Simulation summary

Crystal & Space group & Case & Functional & Remark & Result \\
\hline
amorphous In-Ga-Zn oxide (In:Ga:Zn = 4:1:1) & - & O atom (bonded to 2 In and 2 Zn; 2.77 Å from the defect) at interstitial H (charge -1; as H on metal; nearest metals In at 1.9 Å, In at 2.2 Å, In at 2.5 Å, In at 2.6 Å and Zn at 3.2 Å) & r²SCAN & not checked against measurements; a learned potential made the glass; usually not the lowest form at this charge; includes a lasting rearrangement of the glass; without the cell's charged background, about 0.2 eV higher per unit of positive charge; with the core hole its sign may differ & initial-state O 1s core-level binding energy shift relative to the O average in the defect-free film -0.29 eV; change in the atom's initial-state O 1s binding energy on introducing the defect 0.15 eV \\
InGaZnO₄ & P2/m, #10 & O–W complex (Oᵢ–W_In), Ga and Zn ordered in rows, charge +3, C1 symmetry, local vibrational mode: the only one found about its light atoms, mainly a stretch of O-O & RPBE at r2SCAN's lattice & its lab check passed, but had no case like this; further local modes may be missing & harmonic wavenumber ν̃ 953 cm⁻¹ \\
gas-phase dissociation TaCl(OEt)⁻ → TaCl⁻ + OEt & - & - & ωB97M-V//ωB97X-D3(BJ) & not checked against measurements; a ground state's spin is unsure; a structure keeps a stray imaginary mode & dissociation energy at 0 K 5.06 eV \\
the gas-phase dissociative ionization e⁻ + MnH(CO)5 → Mn(CO)5 + H⁺ + 2 e⁻ & - & - & r2SCAN-D4//ωB97X-D3(BJ) & not checked against measurements & thermochemical threshold at 0 K 16.35 eV \\
gaseous CH3CHF & - & name: 1-fluoroethyl radical & r2SCAN-D4//ωB97X-D3(BJ) & - & adiabatic IE 7.96 eV \\
InP (F-43m) with C on 1.56% of the P sites (3.1×10²⁰ cm⁻³) & - & periodic array of neutral dopants, at the undoped r2SCAN+rVV10 lattice, no spin-orbit coupling & LAK on r2SCAN geometries & not checked against measurements & Fermi level position below the valence band maximum 0.102 eV; Fermi level position below the conduction band minimum 1.639 eV \\
transition state of the gas-phase oxidative addition Ru(cymene) + H2O → RuH(cymene)(OH) & - & triplet path; cymene: p-cymene & ωB97X-D3(BJ) & - & imaginary-mode wavenumber (magnitude) 1227 cm⁻¹; net charge of the first reactant fragment from Hirshfeld population analysis 0.17 e; sum of atomic spin populations over the first reactant 1.73 \\
gaseous PS & - & name: phosphorus monosulfide & ωB97X-D3(BJ) & - & Hirshfeld partial charge on phosphorus 0.10 e; Hirshfeld partial charge on sulfur -0.10 e; Hirshfeld Nα − Nβ for the P atom 0.69; Hirshfeld Nα − Nβ for the S atom 0.31 \\